First-principles data

Sc4C2SbTe (P-6m2, No. 187), (11-20) slab, 6.9 Å thin film by HSE06 hybrid DFT → computed lowest direct band-gap energy E_dir 1.202 eV
La3MnRu5Sb6 (Cmm2, No. 35), close dopant pair by r2SCAN+rVV10 → electronic DOS in a window of about ±0.4 eV centered on the Fermi energy 0.593 states/eV per atom, spin polarization near the Fermi level -13.02 %, total spin magnetic moment of the cell 7.284 Bohr magnetons, largest atomic spin magnetic moment 3.770 Bohr magnetons